Simulation summary

r2SCAN meta-GGA predicts that the (100) face of SnLaSe (P4/nmm) (12.5 Å film) has a work function of 3.88 eV.

HISS+SOC gives a sheet of NiS2 a calculated largest eigenvalue gap in the neighborhood of the Fermi level of 3.238 eV and a calculated gap between the highest occupied and lowest unoccupied levels of 3.238 eV.

MACE-MPA-0 (machine-learned potential) gives Al4Ga6ScYN12 (C2) a heat of formation of -0.93 eV/atom.

rVV10 predicts that a sheet of UO2F2 (R-3m) (3 layers) has a cleaving energy of 0.26 J/m2.

r2SCAN meta-GGA gives Pd2CaSiP (I4mm) a DOS near EF (about ±0.2 eV) of 0.411 states/eV per atom, a G_Hill of 47.14 GPa, an E_Hill of 125.1 GPa, a second-order elastic constant C11 of 188.4 GPa, a second-order elastic constant C12 of 60.43 GPa and a second-order elastic constant C13 of 99.99 GPa.

In experiments on bulk RhAs2 (P21/c), the optical gap is 1.15 eV (300 K, direct). HSE06 hybrid DFT predicts that the (001) surface of RhAs2 (P21/c) (8.4 Å film) has a calculated band-gap energy of 0.00 eV.

mBEEF predicts that a neutral Ac interstitial in AcHgO6I (P312) (27-atom cell, from the pure elements) (remark: doubtful: it includes the strain energy of another functional's geometry) has a ΔEf of -2.48 eV.

DFT (PBEsol) gives a neutral Ga-on-As antisite (site 4 of 7) in In7GaPAs7 (P1) (32-atom cell) a calculated gap between the highest occupied and lowest unoccupied levels of 0.000 eV.

r2SCAN meta-GGA predicts that a (001)-oriented slab of TiDyGe (about 8 Å thick, with Er for the outermost Dy) has a DOS near EF (about ±0.2 eV) of 1.971 states/eV per atom, a spin polarization around the Fermi energy of -88.85 % and a largest atomic spin magnetic moment of 2.595 μ_B.

HSE06 hybrid DFT gives Y3ZnN (Cmcm) a DOS near EF (about ±0.4 eV) of 0.658 states/eV per atom.

r2SCAN meta-GGA predicts that V5W4Ru (P4/mmm) has a DOS near EF (about ±0.2 eV) of 0.548 states/eV per atom.

DFT (PBEsol) gives the (0001) face of Pd2PtFe9 (P-3m1) (6.4 Å film) a work function of 4.91 eV.

BLYP gives a neutral Ti vacancy (next to 8 Ni and 6 Ti) in Ni2MoTi3 (P4/mmm) (24-atom cell, from the pure elements) (remark: doubtful: it includes the strain energy of another functional's geometry) a ΔEf of 1.42 eV.

r2SCAN meta-GGA predicts that a neutral Mo vacancy (site 3 of 3) in Mo5Nb (C2/m) (36-atom cell, Nb-rich) has a ΔEf of 3.66 eV.

DFT (PBEsol) gives the (100) face of CuAg2Mg (I-4m2) (3.9 Å film) a calculated band-gap energy of 0.00 eV.

HSE06 hybrid DFT gives I on the Se site (site 1 of 3) in Zn5Be2S4Se3 (R3m) (1 in 9) a ΔE_sub of 3.17 eV.